Simulation summary

gaseous WCl5(OSiMe3), name: pentachloro(trimethylsiloxo)tungsten
functional: ωB97X-D3(BJ)
widest angle at tungsten between W–Cl and W–O bonds: 175 deg